First-principles data

crystal	system	theory	remark	result
N dangling bond bonded to two Si, close to the interface of Si3N4 on polar GaN faces	4.8 Å into the amorphous Si3N4 from interface 2, the N face, (000-1), of GaN against Si3N4, total charge 0, reaction: N• + H2 → N-H + H	HSE06	one path at one site in one model; not checked against measurements	activation barrier in the forward direction 0.08 eV; activation energy for the reverse reaction, Ea,r 0.58 eV; ΔE_rxn -0.50 eV
oxygen vacancy near the a-SiO2/a-InGaZnO4 interface (model 2)	5.3 Å into the amorphous SiO2 from interface 2, total charge +1, reaction: among the atoms of Si-H-Si, a step that breaks O-Si and Si-H and forms Si-Si and O-H	HISS	one path at one site in one model; a more direct path may be much lower; an end point may not be fully relaxed; may include a change elsewhere in the stack; more than one step, with one saddle converged; the path dips below its start; not checked against measurements	activation barrier in the forward direction 3.05 eV
near-interface Si dangling bond with one Ge and two Si back-bonds at SiO2-covered Si0.5Ge0.5(001) strained to Si	0.8 Å into the Si0.5Ge0.5 from interface 2, total charge 0, reaction: Si• + H2O → Si-OH + H	HSE06	one path at one site in one model; the bonds that change differ from those named; the released atom ends up bonded, not free; an end point may not be fully relaxed; not checked against measurements	activation barrier in the forward direction 1.14 eV; activation energy for the reverse reaction, Ea,r 1.58 eV; ΔE_rxn -0.44 eV
regular O atom near the interface between a-Al2O3 and the bixbyite-structure In2O3(001) beneath it	0.0 Å into the amorphous Al2O3 from interface 2, total charge +1, reaction: O-H → H on another O, sought towards the channel's middle	HSE06	one path at one site in one model; not checked against measurements	activation barrier in the forward direction 0.12 eV
Si dangling bond with three Si back-bonds near the SiO2/Si0.75Ge0.25(001) interface, the Si0.75Ge0.25 strained to Si	0.8 Å into the Si0.75Ge0.25 from interface 2, total charge 0, reaction: Si• + H2 → Si-H + H	LC-ωPBE	one path at one site in one model; the released atom ends up bonded, not free; an end point may not be fully relaxed; the same calculation in HSE06 missed its lab check	activation barrier in the forward direction 1.15 eV
a Si dangling bond (backed by two N and one O) near the interface of Si2N2O on Si(001)	3.5 Å into the amorphous Si2N2O from interface 1, total charge 0, reaction: Si-H + H′2 → Si-H′ + HH′	r2SCAN	one path at one site in one model; not checked against measurements	activation barrier in the forward direction 1.94 eV; activation energy for the reverse reaction, Ea,r 2.55 eV; ΔE_rxn -0.62 eV
Si-centred dangling bond with O₂Si back-bonds near the interface of SiO2 grown on Si(110)	1.4 Å into the amorphous SiO2 from interface 1, total charge 0, reaction: Si• + HCl → Si-Cl + H	r2SCAN+rVV10	one path at one site in one model; not checked against measurements	activation barrier in the forward direction 0.60 eV; activation energy for the reverse reaction, Ea,r 0.63 eV; ΔE_rxn -0.03 eV
Si2N• center near the Si3N4/Si(001) interface	1.6 Å into the amorphous Si3N4 from interface 2, total charge 0, reaction: N-H → bare N + H in a nearby bond	HSE06	one path at one site in one model; not checked against measurements	activation barrier in the forward direction 3.16 eV
vacant O site near the boundary between non-crystalline HfO2 and non-crystalline SiO2	1.2 Å into the amorphous HfO2 from interface 1, total charge +2, reaction: H in the O vacancy + H on a nearby anion → the vacancy + H2	HISS	one path at one site in one model; an end point may not be fully relaxed; may include a change elsewhere in the stack; the reactants have a lower arrangement; not checked against measurements	activation barrier in the forward direction 0.88 eV; ΔE_rxn -0.05 eV
Si dangling bond with mixed back-bonding (two C, one N) near nitrided-SiO2-covered 4H-SiC(11-20)	0.6 Å into the 4H-SiC from interface 2, total charge 0, reaction: Si• + NH3 → Si-NH2 + H	HISS	one path at one site in one model; the bonds that change differ from those named; an end point may not be fully relaxed; not checked against measurements	activation barrier in the forward direction 1.82 eV; activation energy for the reverse reaction, Ea,r 0.76 eV; ΔE_rxn 1.06 eV
Si4O5N2/Si(001) interface	Si dangling bond (backed by three Si, a model of the Pb1 centre) near the interface, 1.0 Å into the Si from interface 2, total charge +1, reaction: Si-H + H in a bond of the channel → bare Si + H2	HSE06	one path at one site in one model; the H2 is bound to the site; the reactants have a lower arrangement; this method missed its lab check	activation barrier in the forward direction 0.59 eV; ΔE_rxn 0.10 eV
vacant O site near the boundary between non-crystalline Al2O3 and non-crystalline InGaZnO4	0.2 Å into the amorphous InGaZnO4 from interface 1, total charge +2, reaction: H in the O vacancy + H on a nearby anion → the vacancy + H2	HSE06	one path at one site in one model; not checked against measurements	activation barrier in the forward direction 1.58 eV; activation energy for the reverse reaction, Ea,r 0.73 eV; ΔE_rxn 0.85 eV